crystal  space group  theory  result
LaCu3Ti4O12  Im-3  r2SCAN+U  Ti–O nearest-neighbor distance 1.97 Å; Cu–O nearest-neighbor distance 2.02 Å; La–O nearest-neighbor distance 2.61 Å
Mg6IrCu5  Cmmm  r²SCAN  Mg–Cu nearest-neighbor distance 2.66 Å; Mg–Ir nearest-neighbor distance 2.68 Å
ScPd2Bi  Fm-3m  r²SCAN  Pd–Bi nearest-neighbor distance 2.90 Å; Sc–Pd nearest-neighbor distance 2.90 Å
Ca6VO8  I4/mmm  r2SCAN+U  V–O nearest-neighbor distance 1.97 Å; Ca–O nearest-neighbor distance 2.35 Å
CsV2P5O16  Pc  r2SCAN+U  P–O nearest-neighbor distance 1.48 Å; V–O nearest-neighbor distance 1.92 Å; Cs–O nearest-neighbor distance 3.13 Å
YAuZnGa2  I-4m2  r²SCAN  shortest Ga–Ga bond length 2.40 Å; Au–Ga nearest-neighbor distance 2.56 Å; Zn–Ga nearest-neighbor distance 2.56 Å; Y–Ga nearest-neighbor distance 3.19 Å
Hf6CoIn2  P-62m  r²SCAN  Hf–Co nearest-neighbor distance 2.55 Å; Hf–In nearest-neighbor distance 3.00 Å
Sc6Pd5Ge  P2/m  r²SCAN  Sc–Pd nearest-neighbor distance 2.82 Å; Sc–Ge nearest-neighbor distance 2.86 Å